α-cristobalite SiO2(101) slab bearing 4.9 single silanols (≡Si-OH) per square nanometer of surface, band of the rock of CH3 bonded to N (the 3rd highest in wavenumber of 3 such; 2 modes per cell) at the reacting site before the step O-Hf(C5H5)(NMe2)(OH)* + H2O → O-Hf(C5H5)(OH)2* + HNMe2 (earlier: HfCp(NMe2)3 binds at O-H and loses NMe2 as HNMe2, then H2O replaces the grafted group's NMe2 with OH, releasing HNMe2), cell area 1.6 nm² | GGA-PBEsol (remark: such values missed their lab check in r2SCAN+rVV10) | harmonic wavenumber (intensity-weighted mean) 1039 cm-1